formula & space group & system & theory & energy of cleavage [J m-2] \\
\hline
Sn4Se3S5 & Cm & sheet, 1 layer & PBE+D3 & 0.37 \\